Calculations on CoSiTi (Pnma) (at 2 GPa) with r2SCAN meta-GGA yield a theoretical band gap of 0.00 eV.